First-principles data

compound  symmetry  case  theory  remark  MLIP energy of adjacent coadsorbed H2O fragments (MLIP-relaxed structures) [eV]
gamma′-Ni3Al  Pm-3m, #221  (111) slab  PET-MAD, on structures that it relaxed and DFT didn't  on (111), O next to Al and Ni, H to Ni  -1.18